Calculated properties

When CdGaAsS in #160 is calculated with r²SCAN, the aa component of the lattice thermal conductivity tensor at 300 K (BTE with r2SCAN force constants) is 14.61 W/(m·K), the r2SCAN lattice thermal conductivity κL in the b direction at 300 K from the phonon Boltzmann equation is 14.61 W/(m·K), the c-axis lattice thermal conductivity at 300 K from the Boltzmann transport equation with r2SCAN is 12.09 W/(m·K), the phonon mean free path at 50% cumulative lattice thermal conductivity at 300 K (BTE, r2SCAN) is 108.2 nm, the average lattice thermal conductivity κL at 300 K without isotope scattering (Boltzmann transport equation, r2SCAN) is 14.23 W/(m·K) and the fractional four-phonon contribution to the inverse lifetime of heat-carrying phonons at 300 K from Boltzmann transport theory at the r2SCAN level is 15.6 %.
When NiAs-type palladium antimonide (wavelength: 633, thickness: 10) is calculated with PBEsol, for the best-conducting or the mean polarisation, the lowest plasmon energy for the most conductive or the average polarisation is 14.70 eV.
We ran GGA-PBEsol on Zr3AlO in Pm-3m and found that its volume is 17.0 A^3/atom.
We ran r2SCAN+rVV10 on SrNi3S3 in #176 and found that its bulk elastic modulus is 74 GPa.
When a (103) slab of Sc5Ag3 in #123 is calculated with r²SCAN, the γ_surf is 1.26 J m-2.
When In4GeSb2Te in #121 is calculated with r2SCAN+rVV10, the net magnetic moment μ is 0.00 μ_B/atom.
We ran r²SCAN on a (01-18) slab of Ag6Au7 in #166 and found that its electron work function is 4.60 eV.
When Ba2CaC6O6N6 in #148 is calculated with HSE, the calculated minimum vertical gap between the valence and conduction bands is 6.06 eV.
When Ga2TiO5 in #62 is calculated with r²SCAN, the calculated minimum vertical gap between the valence and conduction bands is 3.03 eV.
When Th2SI2 in #166 is calculated with rev-vdW-DF2, the net magnetic moment μ is 0.00 μ_B/atom.
When PbGeS2 in #26 is calculated with Meep, on r2SCAN+rVV10 with the gap of HSE06, the wire-grid PER at 193 nm is 20.4 dB and the WGP transmission T (λ = 193 nm) is 33 %.
When CaPtIn in #62 is calculated with r²SCAN, the shear elastic modulus is 29 GPa and the Young modulus is 78 GPa.
When LaI2Br in #36 (temperature: 300) is calculated with r2SCAN+rVV10, the LTC in the direction of easiest heat flow at 300 K from the phonon Boltzmann equation at the r2SCAN level is 1.84 W/(m·K), the average lattice thermal conductivity κL at 300 K without isotope scattering (Boltzmann transport equation, r2SCAN) is 1.14 W/(m·K), the fractional four-phonon contribution to the inverse lifetime of heat-carrying phonons at 300 K from Boltzmann transport theory at the r2SCAN level is 6.8 %, the phonon mean free path at 50% cumulative lattice thermal conductivity at 300 K (BTE, r2SCAN) is 12.9 nm, the aa component of the lattice thermal conductivity tensor at 300 K (BTE with r2SCAN force constants) is 1.84 W/(m·K) and the r2SCAN lattice thermal conductivity κL in the b direction at 300 K from the phonon Boltzmann equation is 0.40 W/(m·K).
When chalcopyrite silver gallium selenide in #122 is calculated with Boltzmann equation in r2SCAN, the wave-like tunneling fraction of the lattice thermal conductivity at 300 K from the Boltzmann transport equation with r2SCAN is 15.11 %, the κL,max/κL,min at 300 K (r2SCAN, BTE) is 1.15, the lowest directional κL at 300 K (r2SCAN, phonon BTE) is 0.74 W/(m·K), the average phonon linewidth-to-frequency ratio at 300 K from the Boltzmann transport equation with r2SCAN is 5.08 % and the isotropic average of the lattice thermal conductivity tensor at 300 K (Boltzmann transport, r2SCAN meta-GGA) is 0.81 W/(m·K). As measured, it has a thermal conductivity of 0.011 W/(cm K), or 1.1 W/(m K) (chalcopyrite, single crystal).
When CoZnGa2 in #136 is calculated with HSE, the calculated bandgap is 0.00 eV.
When the (2-1-11) surface of Cu8In in P-31m is calculated with r²SCAN, the γ_surf is 1.27 J m-2.